Computed values

1. intermetallic Ba₆Pt₂Au (#162), (101̄0) surface plane, 13.7 Å thick: GGA-PBEsol DOS within ~0.2 eV of EF 0.733 states/eV per atom
2. Ti₂Ni₃Si₄ (titanium nickel silicide) (#64), (110) surface plane, 4.7 Å thick: WC DOS within ~0.2 eV of EF 0.798 states/eV per atom
3. intermetallic BaMgAgGa (#160), (112̄0) surface plane, 9.4 Å thick: DFT-LDA DOS within ~0.2 eV of EF 0.448 states/eV per atom
4. intermetallic CaPtGa (#187), (112̄0) surface plane, 4.3 Å thick: HISS (remark: doubtful) DOS within ~0.2 eV of EF 0.456 states/eV per atom
5. Mg3Rh2Zn4 (C2/m), (100) surface, 12.5 Å film: r2SCAN+SOC DOS within ~0.2 eV of EF 0.318 states/eV per atom
6. intermetallic Pd₂Au (#15), (001) surface plane, 4.6 Å thick: OFR2 DOS within ~0.2 eV of EF 1.775 states/eV per atom
7. PrAu2Si2 (I4/mmm), (100) surface, 8.5 Å film: GGA-PBEsol (remark: doubtful: the run may have ended in a false, metastable or unconverged electronic or spin state) DOS within ~0.2 eV of EF 1.871 states/eV per atom, spin polarization near EF 82.00 %
8. Sc₂Ge (scandium germanide) (#129): r2SCAN+rVV10 DOS within ~0.2 eV of EF 0.608 states/eV per atom
9. intermetallic Pt₂Ag₃ (#166), (101̄1) surface plane, 9.6 Å thick: r²SCAN DOS within ~0.2 eV of EF 0.469 states/eV per atom
10. Ti2WRh (P4/mmm), (110) surface, 8.7 Å film: GGA-PBEsol DOS within ~0.2 eV of EF 1.098 states/eV per atom
11. hexagonal hafnium diboride, (101̄1) surface plane, 19.2 Å thick: r2SCAN+SOC DOS within ~0.2 eV of EF 0.146 states/eV per atom
12. Zr4NbPd3, (110) film, about 7 Å thick, with Ni for the outermost Pd: HSE DOS within ~0.2 eV of EF 0.895 states/eV per atom
13. SrCa3Cu4 (P3m1), (11-20) surface, 10.4 Å film: r²SCAN (remark: doubtful) DOS within ~0.2 eV of EF 0.547 states/eV per atom
14. Hf₃ZrC₂Sn₂ (#156): vdW-DF2 DOS within ~0.2 eV of EF 0.396 states/eV per atom
15. Hf₆Sn₂Ge (hafnium tin germanide) (#189), (101̄0) surface plane, 19.6 Å thick: SG4 DOS within ~0.2 eV of EF 0.693 states/eV per atom
16. intermetallic Fe₂Al, (0001) thin film, ≈10-Å-thick layer, film plane {111} in the underlying cubic frame, outermost Fe exchanged for Cr: GGA-PBEsol DOS within ~0.2 eV of EF 0.741 states/eV per atom, spin polarization near EF 16.59 %, maximum site-projected spin moment 3.305 μ_B
17. Au2Zn3 (Fdd2), (100) surface, 6.9 Å film: SG4 DOS within ~0.2 eV of EF 0.245 states/eV per atom
18. intermetallic RhPt (#141), (110) surface plane, 9.5 Å thick: rev-vdW-DF2 DOS within ~0.2 eV of EF 1.731 states/eV per atom
19. Ta4Ru (I4/m): OFR2 DOS within ~0.2 eV of EF 0.627 states/eV per atom
20. intermetallic Ir₄Co₅ (#139): r²SCAN DOS within ~0.2 eV of EF 1.099 states/eV per atom, spin polarization near EF -27.44 %, maximum site-projected spin moment 1.926 μ_B
21. intermetallic LaPt (#225), (110) surface plane, 16.8 Å thick: r²SCAN DOS within ~0.2 eV of EF 0.588 states/eV per atom
22. Pd2InSb (P21/c), (001) surface, 12.3 Å film: HSE DOS within ~0.2 eV of EF 0.294 states/eV per atom
23. intermetallic ScHfCu, (100) thin film, t ≈ 8 Å, outermost Cu atoms replaced with Li: r²SCAN DOS within ~0.2 eV of EF 0.924 states/eV per atom, spin polarization near EF 17.34 %, maximum site-projected spin moment 0.277 μ_B
24. TaVMoC₂ (tantalum vanadium molybdenum carbide) (#160), (112̄0) surface plane, 4.5 Å thick: r2SCAN+SOC DOS within ~0.2 eV of EF 0.582 states/eV per atom